DFT results

| Crystal | Space group | Method | Result |
|---|---|---|---|
| AlNaRb2O3 | C2/m, monoclinic | r2SCAN meta-GGA | field gradient Vzz (Na) -0.60 ×10²¹ V/m²; field gradient's asymmetry (Na) 0.61; quadrupole coupling size (Na) 1.52 MHz; highest NQR line (Na) 0.806 MHz; field gradient Vzz (Al) 3.10 ×10²¹ V/m²; field gradient's asymmetry (Al) 0.12 |
| AlFeLiH6 | P6_3, hexagonal | r2SCAN meta-GGA | field gradient Vzz (Li) -0.13 ×10²¹ V/m²; field gradient's asymmetry (Li) 0.00; quadrupole coupling size (Li) 0.126 MHz; highest NQR line (Li) 0.063 MHz; field gradient Vzz (Fe) 2.91 ×10²¹ V/m²; field gradient's asymmetry (Fe) 0.00 |
| TlBiCuCl6 | C2 | r2SCAN+U+rVV10 | field gradient Vzz (Tl) -1.61 ×10²¹ V/m²; field gradient's asymmetry (Tl) 0.89; field gradient Vzz (Bi) 12.8 ×10²¹ V/m²; field gradient's asymmetry (Bi) 0.53; quadrupole coupling size (Bi) 130 MHz; highest NQR line (Bi) 21.2 MHz |
| Ni3La | R-3m, rhombohedral | r2SCAN meta-GGA | field gradient Vzz (La) -7.83 ×10²¹ V/m²; field gradient's asymmetry (La) 0.00; quadrupole coupling size (La) 39.0 MHz; highest NQR line (La) 8.35 MHz |
| C17H15BrN2O3 | P-1, triclinic | r2SCAN+rVV10 | field gradient Vzz (Br) 74.3 ×10²¹ V/m²; field gradient's asymmetry (Br) 0.11; quadrupole coupling size (Br) 555 MHz; highest NQR line (Br) 278 MHz |
| V5NbC3 | C2/m, monoclinic | r2SCAN meta-GGA | field gradient Vzz (Nb) 15.3 ×10²¹ V/m²; field gradient's asymmetry (Nb) 0.91; quadrupole coupling size (Nb) 118 MHz; highest NQR line (Nb) 18.4 MHz |
| Al2Ga4Zn | P2_1/m, monoclinic | r2SCAN meta-GGA | field gradient Vzz (Zn) -3.67 ×10²¹ V/m²; field gradient's asymmetry (Zn) 0.41; quadrupole coupling size (Zn) 10.8 MHz; highest NQR line (Zn) 3.15 MHz |
| Na2CeScCl8 | P2/m | r2SCAN+U | field gradient Vzz (Na) 0.62 ×10²¹ V/m²; field gradient's asymmetry (Na) 0.04; quadrupole coupling size (Na) 1.56 MHz; highest NQR line (Na) 0.778 MHz; field gradient Vzz (Sc) -2.98 ×10²¹ V/m²; field gradient's asymmetry (Sc) 0.23 |
| Zr2GaAl3 | R-3m | r2SCAN meta-GGA | field gradient Vzz (Zr) -0.17 ×10²¹ V/m²; field gradient's asymmetry (Zr) 0.00; quadrupole coupling size (Zr) 0.720 MHz; highest NQR line (Zr) 0.216 MHz; field gradient Vzz (Ga) 1.62 ×10²¹ V/m²; field gradient's asymmetry (Ga) 0.00 |
| ZnCuPt | P3m1, trigonal | r2SCAN meta-GGA | field gradient Vzz (Cu) 1.11 ×10²¹ V/m²; field gradient's asymmetry (Cu) 0.00; quadrupole coupling size (Cu) 5.90 MHz; highest NQR line (Cu) 2.95 MHz; field gradient Vzz (Zn) 5.57 ×10²¹ V/m²; field gradient's asymmetry (Zn) 0.00 |
| IrPb2AgO6 | R3, rhombohedral | r2SCAN meta-GGA | field gradient Vzz (Ag) 5.52 ×10²¹ V/m²; field gradient's asymmetry (Ag) 0.00 |
| monoclinic Co2NiSe4 | C2/m, monoclinic | r2SCAN meta-GGA | field gradient Vzz (Ni) -2.24 ×10²¹ V/m²; field gradient's asymmetry (Ni) 0.43; quadrupole coupling size (Ni) 8.77 MHz; highest NQR line (Ni) 4.52 MHz; field gradient Vzz (Co) 1.35 ×10²¹ V/m²; field gradient's asymmetry (Co) 0.55 |
| BaVS3 | Cmc21 | r2SCAN meta-GGA | field gradient Vzz (Ba) 4.14 ×10²¹ V/m²; field gradient's asymmetry (Ba) 0.93; quadrupole coupling size (Ba) 23.6 MHz; highest NQR line (Ba) 13.4 MHz; field gradient Vzz (V) 9.00 ×10²¹ V/m²; field gradient's asymmetry (V) 0.06 |
| yttrium oxyselenide (Y2O2Se) | P6_3/mmc, hexagonal | r2SCAN meta-GGA | field gradient Vzz (Se) 6.29 ×10²¹ V/m²; field gradient's asymmetry (Se) 0.00 |
| calcium ruthenium trioxide (CaRuO3) | R-3, rhombohedral | r2SCAN meta-GGA | field gradient Vzz (Ca) 0.88 ×10²¹ V/m²; field gradient's asymmetry (Ca) 0.00; quadrupole coupling size (Ca) 0.865 MHz; highest NQR line (Ca) 0.185 MHz; field gradient Vzz (Ru) -17.4 ×10²¹ V/m²; field gradient's asymmetry (Ru) 0.00 |
| Mn2P4O13 | C2221 | r2SCAN+U | field gradient Vzz (Mn) -2.64 ×10²¹ V/m²; field gradient's asymmetry (Mn) 0.30; quadrupole coupling size (Mn) 21.1 MHz; highest NQR line (Mn) 6.22 MHz |